DFT results

We ran LAK on r²SCAN geometries on an O atom (bonded to 2 In, 1 Ga and 1 Zn; 3.52 Å from the defect) at an O vacancy (charge +2; the missing O was bonded to 2 In and 1 Zn; nearest metals Zn at 2.0 Å, In at 2.1 Å, In at 2.3 Å, Zn at 2.7 Å and Zn at 3.1 Å) in amorphous InGaZnO4 (remark: such values missed their lab check; a learned potential made the glass) and found that its ¹⁷O quadrupolar coupling constant C_Q is -2.68 MHz.